formula  symmetry  method  remark  energy of formation [eV per atom]  experimental value
Ca2Pb  Pnma  hybrid DFT (HSE06)  doubtful: it includes the strain energy of another functional's geometry  -0.63  formation enthalpy = -215.48 kJ/mol (298 K)